ωB97X-D3(BJ) predicts that gaseous SiF3(iPr-amd)⁺ (doublet, cation of: (N,N'-diisopropylacetamidinato)trifluorosilane) has a Hirshfeld atomic charge of Si of 0.59 e, a lowest Hirshfeld partial charge on any F atom of -0.18 e, a most positive Hirshfeld charge on a single F atom of -0.17 e, a Hirshfeld charge summed over the N,N'-diisopropylacetamidinato ligand of 0.94 e, an integrated spin density on the Si atom (Hirshfeld partitioning) of 0.02 and an unpaired spin population on each fluorine from Hirshfeld analysis of 0.00.
HSE06-D3(BJ) on r2SCAN+rVV10 geometries gives a bilayer of GaSe-type Ga2SeTe (Se-Ga-Ga-Te from the bottom) on ZrSe2 in AbC AbbA stacking (stacking sequence read from the bottom up, capital letters denote anions, lattice-matched by strain) (remark: not checked against measurements) an electrostatic potential offset between vacuum plateaus (top minus bottom) of 331.1 mV.
r2SCAN molecular dynamics gives one impact of a neutral 25 eV F atom on bare Cu(111) (incident along the normal, on a line that passes 0.71 Å from Cu at the top and 1.90 Å from Cu at the top, slab at 0 K, depths below the host's highest atom, negative above it) (remark: one trajectory, not a mean) a kinetic energy (KE) of the substrate atoms at a simulation time of 123.2 fs of 4.72 eV and a kinetic energy (KE) of the substrate atoms at a simulation time of 499.8 fs of 4.13 eV.
HSE06-D3(BJ)//r2SCAN+rVV10 predicts that the ligand transfer F* + B(CH3)3 → CH3* + BF(CH3)2, which hands CH3 to a top Hf atom (originally bonded to 5 F and 1 O) on amorphous HfO2 with 6.7 F per nm² (1.19 nm² cell) (remark: r2SCAN+rVV10 missed its lab check on barriers; a lower path may exist; one patch of a glass that a learned potential made; the surface is metastable, as it has a lower form) has an E_a from the adsorbed state of 1.07 eV, a transition-state energy relative to the separated reactants of 0.38 eV, a reverse activation energy from the adsorbed products of 0.17 eV and an effective barrier including desorption, defined as the largest rise from any state to a later state of 1.34 eV.
r2SCAN on r2SCAN+rVV10 geometries predicts that an F atom (bonded to C; F-C 1.31 Å; one of 2 alike) of intact adsorbed hexafluorobutadiene on bare MgO(100) (coverage 0.71 per nm²) (remark: at best metastable, as a reacted form is lower) has an atoms-in-molecules (AIM) charge on F in the ground state of -0.65 e, a Bader atomic charge q(F) in the core-hole final state, hole charge counted of 0.08 e, a screening electrons gained by the adsorbate with the core hole (Bader count, which overstates charge transfer) of 0.13 and a range (max − min) of F 1s shifts over like atoms in the initial-state approximation of 0.06 eV.
HSE06 hybrid DFT gives the O_i defect in monoclinic zirconia (overall spin moment 1 μB when the defect charge is -1, 0 μB when it is -2) (remark: one charge is never the lowest (negative U)) a transition level ε(-/2-) measured from the VBM of 2.07 eV and a transition level ε(-/2-) measured down from the CBM of 3.22 eV.
r2SCAN meta-GGA gives an O atom (bonded to 4 In; to 3 In without the defect; 2.60 Å from the defect) at an O vacancy holding one H (charge -1; as H on metal; the missing O was bonded to 2 In and 1 Ga; nearest metals Ga at 1.6 Å, In at 1.9 Å, In at 2.4 Å, In at 3.1 Å and Ga at 3.1 Å) in amorphous In-Ga oxide (In:Ga = 2:1) (remark: not checked against measurements; a learned potential made the glass; metals trap two of the electrons, and in HSE06 such forms are almost never as stable as charge +1; without the cell's charged background, about 0.2 eV higher per unit of positive charge; with the core hole its sign may differ) an initial-state oxygen 1s core-electron binding energy minus its mean value in the film without defects of -0.51 eV and an initial-state oxygen 1s core-electron binding energy minus that of the same atom without the defect of -0.21 eV.
transition-state theory with Eckart tunneling on PW6B95-D3(BJ)//ωB97X-D3(BJ) predicts that the gas-phase ligand exchange PtH(CH3)2Cp + BH3 → PtH2(CH3)Cp + BH2CH3 (remark: not checked against measurements; a lower saddle may exist) has a log10 of the bimolecular rate constant in cm³/(molecule·s) at 100 °C (high-pressure limit) of -22.4, a log10 of the bimolecular rate constant in cm³/(molecule·s) at 200 °C (high-pressure limit) of -20.6, a log10 of the bimolecular rate constant in cm³/(molecule·s) at 300 °C (high-pressure limit) of -19.4 and a log10 of the bimolecular rate constant in cm³/(molecule·s) at 400 °C (high-pressure limit) of -18.5.